DFT results

Crystal	Symmetry	System	Functional	Result
TaNb<sub>5</sub>C<sub>3</sub>N<sub>3</sub>	P-62m, hexagonal	superlattice period 2 + 2	SevenNet-0 (machine-learned potential)	formation energy -0.73 eV per atom
Nb4CNO2	R-3m	2 + 2 superlattice	PBEsol	density 8.027 g/cm³; mean distance to the nearest neighbour 2.175 Å; lattice constant a 3.193 Å; lattice constant c 60.40 Å; mean distance from C to its 6 nearest neighbours 2.143 Å; mean distance from N to its 6 nearest neighbours 2.119 Å